Computed values

K3SiTe3 [C2/m], holes by r2SCAN+SOC -> thermoelectric power at 300 K and a carrier density of 1e+18 cm⁻³ 504 uV/K, thermoelectric power at 300 K and a carrier density of 1e+19 cm⁻³ 309 uV/K, thermoelectric power at 300 K and a carrier density of 1e+20 cm⁻³ 136 uV/K, thermoelectric power at 300 K and a carrier density of 1e+21 cm⁻³ 38 uV/K
Ag₂BaGeSe₂S₂ [C2], p-type carriers by HSE06+SOC -> thermoelectric power at 300 K and a carrier density of 1e+18 cm⁻³ 382 uV/K, thermoelectric power at 300 K and a carrier density of 1e+19 cm⁻³ 194 uV/K, thermoelectric power at 300 K and a carrier density of 1e+20 cm⁻³ 60 uV/K
ordered Bi₂Se₂.₅S₀.₅ [C2/m], p-type carriers by HSE06+SOC -> thermoelectric power at 300 K and a carrier density of 1e+18 cm⁻³ -59 uV/K, thermoelectric power at 300 K and a carrier density of 1e+19 cm⁻³ 130 uV/K, thermoelectric power at 300 K and a carrier density of 1e+20 cm⁻³ 216 uV/K, thermoelectric power at 300 K and a carrier density of 1e+21 cm⁻³ 59 uV/K
CoB [Pnma], electrons by r2SCAN+SOC (remark: The undoped crystal's own electrons and holes change the coefficient by 10 μV/K or more up to 10²⁰ per cm³ at 300 K, up to 10²¹ at 600 K and up to 10²¹ at 900 K, and the second set's often at heavier doping and lower temperature too. Those values, of which some even have their sign reversed, hang on the overlap, and on giving electrons and holes the same relaxation time. r2SCAN can close a real gap. HSE06 gives these bands a gap of 0.11 eV) -> thermoelectric power at 300 K and a carrier density of 1e+18 cm⁻³ 3 uV/K, thermoelectric power at 300 K and a carrier density of 1e+19 cm⁻³ 0 uV/K, thermoelectric power at 300 K and a carrier density of 1e+20 cm⁻³ -24 uV/K, thermoelectric power at 300 K and a carrier density of 1e+21 cm⁻³ -94 uV/K